Calculated properties

Hf₂Ti₂CN₃ [Pmm2] (shear strain of +5.4% between the [010] and [001] directions) was studied in PBE, where its D(E) averaged from about 0.2 eV below to about 0.2 eV above E_F equals 0.364 states/eV per atom, its total energy per atom referenced to zero strain equals 14.52 meV atom⁻¹ and its shear stress τ equals 7.941 GPa.

Within PBE, ordered CsCl₀.₂₅Br₀.₇₅ [Cmmm] is found to have a CBM effective mass of 0.33 mₑ.

Within MACE-MPA-0 (machine-learned potential), CsNiAs₂Te₇ [C2] (remark: doubtful: it relaxed to a cell whose proportions differ from the given one's by over 8%) is found to have a lowest ω_opt(Γ) (< 0 if imaginary) of 22.85 cm⁻¹.

ordered Na₀.₇₅Li₀.₂₅S [P3m1] ((0001) biaxial strain, ε = +2%) was studied in LDA, where its total energy per atom referenced to zero strain equals 3.618 meV atom⁻¹ and its direction-averaged in-plane stress σ_ip (positive for tension) equals 1.656 GPa.

Rh₂Bi [Fm3̄m] was studied in r2SCAN, where its D(E) averaged from about 0.2 eV below to about 0.2 eV above E_F equals 0.466 states/eV per atom, its average electron speed at the Fermi level equals 6.433 10⁵ m/s, its isotropic shear modulus μ (Hill approximation) equals 37.17 GPa, its E_Hill equals 102.9 GPa, its C11 equals 196.8 GPa and its C12 equals 123.8 GPa.

Ca2HfSnO6 [Fm-3m] (at 4.5 GPa) was studied in r2SCAN (remark: doubtful), where its hole conductivity effective mass (directional harmonic mean) equals 1.188 mₑ.

Within PBE, NbNiSi4 [F222] is found to have a formation energy of -0.1 eV per atom.

B2 ScAl ((001) biaxial strain, ε = -0.5%) was studied in optB88-vdW, where its lowest ω_opt(Γ) (< 0 if imaginary) equals 266.5 cm⁻¹.

Pb₃Hg₂ZnTe₆ [P3m1] was studied in r2SCAN, where its hole conductivity effective mass (directional harmonic mean) equals 0.233 mₑ.

Within rev-vdW-DF2, Mn2Ge2Se3Te [Pm] is found to have a density of 5.786 g/cc, a mean nearest-neighbour (NN) spacing of 2.679 Å, an a-axis lattice constant of 3.991 Å, a b-axis length of 3.955 Å, a c-axis length of 11.27 Å and an interaxial angle β in the conventional cell of 90.53 deg.

InGaAl₂P₄ [Cm] was studied in PET-OMat-S (machine-learned potential), where its volume equals 22 Å³/atom.

Within CHGNet 0.3.0 (machine-learned potential), ordered CdSe₀.₄Te₀.₆ [I4̄m2] (shear strain of +1.2% between the [110] and [001] directions) is found to have a total energy per atom referenced to zero strain of 0.050 meV atom⁻¹ and a shear stress τ of 0.042 GPa.